Simulation summary

We ran Stillinger-Weber (force field) on Hg2SSe (P3m1, #156) ((0001) in-plane biaxial strain of -3.6%) (remark: without LO-TO splitting) and found that its maximum zone-center phonon frequency (no LO-TO splitting) is 347 cm^-1.